Computed values

## Cs2PoI6 (space group Fm-3m), Bi substituting for Po, 1 in 4
LDA results
remark: doubtful
cell spin magnetic moment: 0.000 Bohr magnetons
largest atomic spin magnetic moment: 0.000 Bohr magnetons

## Mg2TiO4 (space group P4122), As substituting for Mg (6-fold site), 1 in 8
r2SCAN+D3(BJ) results
cell spin magnetic moment: 1 Bohr magnetons
largest atomic spin magnetic moment: 0.624 Bohr magnetons

## monoclinic Mg3Cd3S5Te (space group Cm), neutral Mg monovacancy (next to 4 S), 36-atom supercell
r2SCAN results
remark: doubtful: the moment doesn't fit the electron count, so bands are partly filled on this k-mesh
cell spin magnetic moment: 1.006 Bohr magnetons
largest atomic spin magnetic moment: 0.305 Bohr magnetons

## monoclinic CaV2O5 (space group P21/m), Li incorporated on the Ca sublattice, substitution level 1/4
BLYP results
remark: doubtful
cell spin magnetic moment: 0.005 Bohr magnetons
largest atomic spin magnetic moment: 0.911 Bohr magnetons

## HfSn4SSe9, P incorporated on the Se sublattice (site 2 of 9) in a sheet, substitution level 1/18
HSE06 results
remark: doubtful
cell spin magnetic moment: 0.000 Bohr magnetons
largest atomic spin magnetic moment: 0.000 Bohr magnetons

## triclinic Ni6V6O19Cl2 (space group P1), close dopant pair
r2SCAN results
remark: doubtful
cell spin magnetic moment: 10 Bohr magnetons
largest atomic spin magnetic moment: 1.668 Bohr magnetons

## orthorhombic CuRhSnSe4 (space group Imma), Ti incorporated on the Rh sublattice, substitution level 1/4
r2SCAN results
remark: doubtful: the moment doesn't fit the electron count, so bands are partly filled on this k-mesh
cell spin magnetic moment: 0.888 Bohr magnetons
largest atomic spin magnetic moment: 0.682 Bohr magnetons

## trigonal ZrTiSn2Se8 (space group P3m1), neutral Sn monovacancy (site 2 of 2), 48-atom supercell
BEEF-vdW results
remark: doubtful: the moment doesn't fit the electron count, so bands are partly filled on this k-mesh
cell spin magnetic moment: 2.454 Bohr magnetons
largest atomic spin magnetic moment: 0.246 Bohr magnetons

## rhombohedral Cd2Zn3SSe4 (space group R3m), neutral Zn monovacancy (site 1 of 3), 30-atom supercell
LDA results
remark: doubtful
cell spin magnetic moment: 0.393 Bohr magnetons
largest atomic spin magnetic moment: 0.091 Bohr magnetons

## monoclinic In3Al2NP4 (space group Cm), neutral native In interstitial, 30-atom supercell
r2SCAN+D3(BJ) results
cell spin magnetic moment: 1 Bohr magnetons

## trigonal ZnTiF6 (zinc hexafluorotitanate) (space group P-31c), neutral Ti monovacancy, 48-atom supercell
PBEsol results
cell spin magnetic moment: 4 Bohr magnetons
largest atomic spin magnetic moment: 0.880 Bohr magnetons

## trigonal In3Ga3As2Sb4 (space group P3m1), Cd incorporated on the In sublattice (site 1 of 3), substitution level 1/9
MS1 results
remark: doubtful
cell spin magnetic moment: 0.333 Bohr magnetons
largest atomic spin magnetic moment: 0.036 Bohr magnetons

## Ge (space group P-3m1), Ta substituting for Ge, 1 in 36
AM05 results
remark: doubtful
cell spin magnetic moment: 0.482 Bohr magnetons
largest atomic spin magnetic moment: 0.267 Bohr magnetons

## monoclinic Cd3ZnTe4 (space group Pm), In incorporated on the Cd sublattice (site 1 of 3), substitution level 1/12
PBEsol results
remark: doubtful
cell spin magnetic moment: 0.248 Bohr magnetons
largest atomic spin magnetic moment: 0.053 Bohr magnetons

## V2WMoTe8 (space group P3m1), Nb substituting for Mo, 1 in 4
r2SCAN results
remark: doubtful: the moment doesn't fit the electron count, so bands are partly filled on this k-mesh
cell spin magnetic moment: 7.667 Bohr magnetons
largest atomic spin magnetic moment: 1.258 Bohr magnetons

## rhombohedral Cu3VS3Se (space group R3m), Cl incorporated on the S sublattice, substitution level 1/12
PBEsol results
cell spin magnetic moment: 1 Bohr magnetons
largest atomic spin magnetic moment: 0.790 Bohr magnetons